{"formula": "amorphous SiO2 surface bearing 4.1 OH groups per nm²", "case": "reaction O-H* + Hf(MeCp)2Me2 → O-Hf(MeCp)2Me* + CH4 (Hf(MeCp)2Me2 = dimethylbis(methylcyclopentadienyl)hafnium) at a full inhibitor layer of (dimethylamino)trimethylsilane (bound by SiMe3(NMe2) + H* → SiC3H9* + C2H7N; 2.8 per nm²), simulation cell cross-section 1.45 nm²", "xc": "HSE06-D3(BJ)//r2SCAN+rVV10", "remark": "not checked against measurements; a spectator ligand has slipped on or left its metal; one patch of a glass that a learned potential made; the slab has a lower form", "energy of the adsorbed products relative to the separated reactants [eV]": 0.95, "reaction energy between isolated reactants and isolated products [eV]": 0.60}
{"formula": "the reaction CH3* + O* → CH2* + OH* on Mo(110)", "xc": "rev-vdW-DF2", "remark": "not checked against measurements", "reaction energy for separately adsorbed reactants and products [eV]": 0.88}
{"formula": "elementary step CH2N* + * → HCN* + H* on Rh(111)", "xc": "optB88-vdW//rev-vdW-DF2", "remark": "not checked against measurements", "reaction energy for separately adsorbed reactants and products [eV]": 0.20}
{"formula": "bare W(110)", "case": "reaction MoO2Cl2 → MoOCl2* + O* (dissociative adsorption), 1.13 nm² cell", "xc": "RPBE//r2SCAN+rVV10", "remark": "not checked against measurements", "energy of the product relative to the separated reactants [eV]": -2.90}
{"formula": "TaN(10-11) surface reaction Ta(CH3)(NH2)Cl2* → Ta(CH3)(NH)Cl2* + H* (ε phase, N-terminated slab)", "xc": "r2SCAN+rVV10//rev-vdW-DF2", "remark": "this method puts whole depositions too far uphill", "reaction energy for separately adsorbed reactants and products [eV]": -1.32}
{"formula": "*CH3N(C)CHCN(CH)CH3 + *O → *CH3N(C)CHCN(C)CH3 + *OH on Co(0001)", "xc": "optB88-vdW//rev-vdW-DF2", "remark": "not checked against measurements", "reaction energy for separately adsorbed reactants and products [eV]": 0.00}
{"formula": "the reaction COOH* → COH* + O* on Ru(10-15)", "xc": "r2SCAN+rVV10//rev-vdW-DF2", "remark": "not checked against measurements", "reaction energy for separately adsorbed reactants and products [eV]": -0.69}
{"formula": "hydrogen-terminated GaN(0001) surface", "case": "reaction H* + H* → H2(g) (recombinative desorption) at two neighbouring top atoms (Sc-H and Ga-H), 75% H coverage of the top-layer atoms, lateral cell area 1.05 nm²", "xc": "HSE06-D3(BJ)//r2SCAN+rVV10", "remark": "not checked against measurements", "net reaction energy to the desorbed, separated products [eV]": 1.23, "reaction energy ΔE before by-product desorption, products adsorbed [eV]": 0.93, "E_des (product) [eV]": 0.30}
{"formula": "the reaction AlH(CH3)2* → Al(CH3)2* + H* on Al-terminated θ-CuAl2(001) precovered with 2.2 acac per nm²", "case": "1.83 nm² cell, acac: acetylacetonate", "xc": "r2SCAN+rVV10//rev-vdW-DF2", "remark": "this method puts whole depositions too far uphill; the surface itself rearranges; the layer rearranges into a lower form than its reference; the layer has a lower arrangement that the search missed", "reaction energy for separately adsorbed reactants and products [eV]": -0.01}
{"formula": "CCC* → C2* + C* on Si-terminated CoSi2(111)", "xc": "optB88-vdW//rev-vdW-DF2", "remark": "not checked against measurements; the surface itself rearranges", "reaction energy for separately adsorbed reactants and products [eV]": 0.45}
{"formula": "CH3NCH* dissociation into CH3N* and CH* on the Al/Rh-terminated RhAl(110) surface", "xc": "rev-vdW-DF2", "remark": "not checked against measurements", "reaction energy for separately adsorbed reactants and products [eV]": 0.51}
{"formula": "SiCl2N(CH3)2* → SiClN(CH3)2* + Cl* step on ruthenium/silicon-terminated CsCl-type RuSi(110)", "xc": "RPBE//rev-vdW-DF2", "remark": "not checked against measurements", "reaction energy for separately adsorbed reactants and products [eV]": 0.21}
{"formula": "*SiCl2N(C(CH3)(NCH3))(CH3) → *Me-amd + *SiCl2 on NiSi(111) (Ni/Si-term.)", "case": "Me-amd: N,N'-dimethylacetamidinate", "xc": "optB88-vdW//rev-vdW-DF2", "remark": "not checked against measurements", "reaction energy for separately adsorbed reactants and products [eV]": -0.19}
{"formula": "elementary step CH2* + * → CH* + H* on Cu(111)", "xc": "rev-vdW-DF2", "remark": "not checked against measurements", "reaction energy for separately adsorbed reactants and products [eV]": 0.42}
{"formula": "reaction Al(CH3CH(CH2)CH3)3* + Co(tmeda)Cl2* → Al(CH3CH(CH2)CH3)3Cl* + Co(tmeda)Cl* on Al/Co-terminated CoAl(110)", "case": "tmeda: tetramethylethylenediamine", "xc": "r2SCAN+rVV10//rev-vdW-DF2", "remark": "this method puts whole depositions too far uphill; the energy of spin polarization is rev-vdW-DF2's; the slab's lower magnetic state isn't used", "reaction energy for separately adsorbed reactants and products [eV]": -0.43}
{"formula": "the reaction WOF4* + Si* → WOF3* + SiF* on Si-terminated tetragonal WSi2(112)", "xc": "RPBE//rev-vdW-DF2", "remark": "this method puts whole depositions too far uphill; the surface itself rearranges", "reaction energy for separately adsorbed reactants and products [eV]": -1.20}